| Crystal | Space group | Case | Functional | Remark | Result |
|---|---|---|---|---|---|
| near-interfacial V_O (H added) in HfO₂/Ge(001) | - | 0.4 Å into the amorphous HfO2 from interface 1, the upper (001) face of Ge against HfO2 | hybrid DFT (HSE06) | one site in one model; this method missed its lab check | isotropic HFCC (73Ge) of the atom with the largest spin population, charge state +2 -276.0 MHz |
| α-quartz SiO2 | P3221 | C on O's site next to P on Si's site, net spin 1 μB at charge +2 and 2 μB at charge +1, in a metastable form at charge +1 | HISS | one charge is never the lowest (negative U); it has rearranged away from the named sites; a lower electronic state was found; the pair isn't bound at some charges; such values missed their lab check | lattice relaxation energy in charge state +2, starting from the relaxed structure of charge state +1 2.18 eV; lattice relaxation energy in charge state +1, starting from the relaxed structure of charge state +2 3.30 eV |
| 4H-silicon carbide | P6₃mc | beryllium atom occupying a silicon lattice site complexed with a titanium atom occupying a silicon lattice site, in its lowest form at each charge | hybrid DFT (HSE06) | the spin is unsure; not checked against measurements | (0/-) CTL above the VBM 0.47 eV; pressure coefficient of ε(0/-1) − EV 4 meV/GPa; d(EC − ET)/dp, 0/-1 level -2 meV/GPa |
| the reaction Ti(CH3)2Cp2* → Ti(CH2)(CH3)Cp2* + H* on Si-terminated C54-TiSi2(111) precovered with 5.5 I per nm² | - | 1.82 nm² cell | r2SCAN+rVV10//rev-vdW-DF2 | the same calculation in rev-vdW-DF2 missed its lab check on clean surfaces' barriers; the layer rearranges into a higher form than its reference, and a lower one may exist | transition-state energy relative to the gas-phase reactant 0.69 eV; transition-state energy relative to that on the clean surface, both referenced to the gas phase 0.92 eV |
| amorphous Ga-Zn mixed oxide with a molar Ga-to-Zn ratio of 1:2 | - | O atom (bonded to 1 Ga and 2 Zn; 3.27 Å from the defect) at an O vacancy holding one H (charge -1; as H on metal; the missing O was bonded to 3 Ga; nearest metals Ga at 1.5 Å, Ga at 1.9 Å, Ga at 2.0 Å, Zn at 2.5 Å and Zn at 3.4 Å) | LAK on r2SCAN geometries | such values missed their lab check; a learned potential made the glass; it may ionize in a larger cell; metals trap two of the electrons, and in HSE06 such forms are almost never as stable as charge +1 | ¹⁷O NMR quadrupolar coupling parameter C_Q 4.31 MHz |
| surface reaction SiH₄_ad → SiH₃_ad + H_ad on Si-terminated Mo₃Si(110) in the presence of 6.7 coadsorbed I per nm² | - | 1.35 nm² cell | harmonic transition-state theory on rev-vdW-DF2 | this method missed its lab check on clean surfaces' barriers; an adsorbed state may be short-lived; the layer rearranges into a higher form than its reference, and a lower one may exist | log10 of the rate constant of the forward reaction in s⁻¹ at 200 °C 2.2; log10 of the rate constant of the forward reaction in s⁻¹ at 300 °C 3.6; log10 of the rate constant of the forward reaction in s⁻¹ at 400 °C 4.6 |
| gallium nitride | - | magnesium atom occupying a gallium lattice site complexed with a manganese atom occupying a gallium lattice site, charge -1, spin 2, about Cs symmetry, nucleus: Ga with 4 N at 1.93 to 1.95 Å, 3.18 Å from the atom with the most spin, mean of 2 alike | PBEsol on HSE06 geometries | - | e²qQ/h for ⁶⁹Ga -3.56 MHz; Voronoi spin population of the atom 0.013 electrons |
| reaction RuCp2* → Ru(cyclo[CCHCHCHCH])(Cp)* + H* on Al/Ru-terminated RuAl(110) | - | - | r2SCAN+rVV10//rev-vdW-DF2 | the same calculation in rev-vdW-DF2 missed its lab check; the slab's lower magnetic state isn't used | ETS − EIS, with the adsorbed reactant as initial state 0.23 eV; transition-state energy relative to the gas-phase reactant -0.78 eV |
| the reaction H2* → 2 H* on Ru(10-15) precovered with 2.4 acac per nm² | - | 1.69 nm² cell, acac: acetylacetonate | optB88-vdW//rev-vdW-DF2 | not checked against measurements; it may split as it lands | surface reaction energy ΔE, each adsorbate in its own cell -0.53 eV |
| monoclinic ZrO2 | P21/c | Zn on Zr's site, charge -1, spin 1/2, about C1 symmetry, nucleus: Zr with 7 O at 2.02 to 2.33 Å, 4.67 Å from the atom with the most spin | hybrid DFT (HSE06) | this charge is never the stable one; the isotropic part is numerically unsure by about 3 MHz; the isotropic part lacks core polarization | a_iso(⁹¹Zr) -7.17 MHz |
| NbB2 | P6/mmm | O migration by the interstitial mechanism, at the highest saddle for diffusion within the (001) plane, O next to 1 B | DFT (r2SCAN) | the real crystal is probably full of vacancies, unlike this ideal one | Bader charge on O -1.53 e; oxygen atomic volume V from Bader partitioning 8.1 Å^3 |
| wurtzite AlN with Mg on 25% of the cation sites and Hf on 25% of the cation sites, with the dopants filling adjacent basal planes in turn | - | stress-free, Al24Mg12Hf12N48 cell, uniform polarization reversal through the layered hexagonal structure | DFT (PBEsol) | the same calculation in r2SCAN+rVV10 missed its lab check; real films switch at far lower fields | homogeneous-switching coercive field from the path's steepest slope, forward 9.5 MV/cm; intrinsic switching field from the maximum slope of the energy path, backward 9.5 MV/cm |
| BN | F-43m | Zr on B's site, neutral, 1 unpaired electron, 1e20 defects/cm³ | HSE06 (partly with r2SCAN force constants) + T-matrix and Boltzmann transport | the same calculation in r2SCAN missed its lab check; leaves out scattering by the defect's spin or reorientation; from a small supercell, whose images affect the defect strongly; the force constants are rough | mean phonon-defect scattering rate at 3 THz (force-constant perturbation only) 1.9 ns⁻¹; mean phonon-defect scattering rate at 4 THz (force-constant perturbation only) 8.1 ns⁻¹; mean phonon-defect scattering rate at 6 THz (force-constant perturbation only) 180 ns⁻¹; mean phonon-defect scattering rate at 8 THz (force-constant perturbation only) 470 ns⁻¹; mean phonon-defect scattering rate at 12 THz (force-constant perturbation only) 190 ns⁻¹; mean phonon-defect scattering rate at 16 THz (force-constant perturbation only) 160 ns⁻¹ |
| monoclinic HfO2 | P21/c | C on O's site next to Nb on Hf's site, charge -1, on the O site with 4 Hf at 2.14 to 2.25 Å, atom: Nb with 1 C at 1.92 Å and 6 O at 2.03 to 2.28 Å, part of the defect | PBEsol ΔSCF on r2SCAN geometries | such values missed their lab check, which had only other elements | Nb 3d XPS chemical shift vs. Nb on the Hf site (q = +1) -2.21 eV |
| the gas-phase protolysis Rh(CH2CHCH2)3 + CH3SH → Rh(CH2CHCH2)2(CH3S) + CH3CHCH2 | - | - | PBE0-D3(BJ)//ωB97X-D3(BJ) | the same calculation in ωB97M-V missed its lab check on activation energies | enthalpy of activation at 298 K (singlet pathway, from separated reactants) 0.7 kJ/mol |
| Si2N2O | Cmc21 | Al on Si's site next to F on O's site, charge -1, spin 1/2, about C1 symmetry, nucleus: Si with 1 O at 1.63 Å and 3 N at 1.71 to 1.73 Å, 3.1 Å from the atom with the most spin | r2SCAN on HSE06 geometries | this charge is never the stable one | Voronoi spin population of the atom 0.015 electrons |
| a-In–Ga–Zn–O with cation ratio In:Ga:Zn = 1:3:2 | - | O atom (neighbours Ga at 1.82 Å (which has 4 O), Ga at 1.87 Å (4 O), In at 2.15 Å (5 O)), defect-free, quenched sample 7, 1 eV broadening, energy scale calibrated to ZnO's measured peak | r2SCAN with a full core hole | not checked against measurements; a learned potential made the glass | O K-edge absorption cross section at the 1st of 3 peaks 1.13 Mb; σ_abs at O K-edge peak 2 of 3 0.85 Mb; σ_peak (O K-edge XAS, peak 3 of 3) 0.43 Mb |
| dissociative loss of acac from Al(acac)Cl₂* to AlCl₂* and acac* on the Al-terminated NiAl(100) face | - | acac: acetylacetonate | rev-vdW-DF2 | this method missed its lab check; DFT didn't follow the whole path | transition-state energy relative to the gas-phase reactant -2.67 eV |
| Ga-doped Σ13 (510)[001] symmetric tilt grain boundary in bcc Mo | - | one solute atom per 0.76 nm² | DFT (PBEsol) | only its sign in r2SCAN was checked against measurements | Rice-Wang change in cleavage work per impurity atom (negative when embrittling), impurity at its minimum-energy site on either cleaved surface -1.18 eV |
| isolated Ti(ads) on biaxially strained Pt(111) (ε = −1.5%, compressive) | - | - | transition-state theory on RPBE with r2SCAN+rVV10's prefactor | not checked against measurements | per-path rate constant for hopping in the lowest-barrier direction at 25 °C 1.2e+09 s⁻¹; per-path rate constant for hopping in the lowest-barrier direction at 100 °C 6e+09 s⁻¹; per-path rate constant for hopping in the lowest-barrier direction at 250 °C 3.9e+10 s⁻¹; per-path rate constant for hopping in the lowest-barrier direction at 400 °C 1.1e+11 s⁻¹ |
| 6L WS₂ with layer sequence AbA–BcB–CaC–BcB–CaC–AbA (bottom to top) | - | sites lettered from the bottom, anions in capitals | HSE06 on r2SCAN+rVV10 geometries | not checked against measurements | projected weight of the highest-energy valence band state on layer 6 from the bottom 6 %; EC(K) − E_vac,top -3.945 eV; layer 1 contribution to the CBM (layers counted from the bottom) 100 %; layer 2 contribution to the CBM (layers counted from the bottom) 0.00 %; layer 3 contribution to the CBM (layers counted from the bottom) 0.00 %; layer 4 contribution to the CBM (layers counted from the bottom) 0.00 % |
| ZrO₂ + 6.25 at.% Ba + 6.25 at.% W (cation basis), orthorhombic Pbca, antipolar | - | stress-free, one quasi-random Zr28Ba2W2O64 cell | DFT (PBEsol) | not checked against measurements | energy referenced to the polar Pca21 structure -8.5 meV per formula unit |
| bare MgO (100) substrate | - | C atom (bonded to 3 H and N; one of 8 alike) of intact adsorbed Sn(NMe2)4, coverage 0.71 per nm² | r2SCAN+rVV10 | - | d_min(C–H) 1.09 angstrom; largest bonded C–H distance 1.10 angstrom; C-N bond distance 1.46 angstrom; height z (z = 0 at the top heavy atom of the adsorbate-free surface) 3.2 angstrom |
| V_N + 2H defect close to the interface of Si₃N₄ on the polar faces of GaN | - | 5.1 Å into the amorphous Si3N4 from interface 1, the Ga face, (0001), of GaN against Si3N4 | TASK | one site in one model; the passivant doesn't stay bonded at the defect; includes a wider rearrangement of the stack; the same calculation in HSE06 missed its lab check | trap energy ET − EV for the +3/+2 transition, with respect to the GaN valence band 1.04 eV; trap energy ET − EV for the +2/+1 transition, with respect to the GaN valence band 1.59 eV |